DFT results

Quantum ESPRESSO (PBE) run on GaN (3C polytype, 20 µm layer, dopant conc. 2E+15 cm⁻³) finished: reverse bias at breakdown = 1440 V, log10 tunneling leakage at breakdown = -6.30 A/cm², electron drift velocity at the breakdown field = 1.38 10⁷ cm/s
PBE bands corrected to HSE06 with PBE electron-phonon scattering, in energy-diffusion and device equations run on 20-micrometer layer of the 2H polytype of AlGaN2 with 2.2 × 10¹⁶ dopant atoms/cm³ finished: reverse bias at breakdown = 1730 V, critical electric field strength Ecr = 3.98 MV/cm
Quantum ESPRESSO (PBE) run on 10-µm-thick 3C-SiC drift layer with a doping concentration of 2 × 10¹⁶ cm⁻³ finished: reverse bias at breakdown = 216 V, critical electric field strength Ecr = 1.23 MV/cm, field required for an electron-initiated impact ionization coefficient of 10⁴/cm = 1.01 MV/cm
VASP (mBJ) run on 4H-BP layer (d = 20 µm, doping N = 7·10¹⁵ cm⁻³) finished: reverse bias at breakdown = 615 V, field required for an electron-initiated impact ionization coefficient of 10⁴/cm = 1.34 MV/cm
diode avalanche simulation with ionisation coefficients from HSE06-matched PBE bands and PBE phonons run on 1.4 µm of InP, doped to 2e16 cm⁻³ finished: reverse bias at breakdown = 57.2 V
VASP (PBE) run on 10 µm of 2H-C, doped to 5e15 cm⁻³ finished: reverse bias at breakdown = 2600 V, field required for an electron-initiated impact ionization coefficient of 10⁴/cm = 7.47 MV/cm, hole-initiated impact ionisation threshold (Eth,h) = 6.47 eV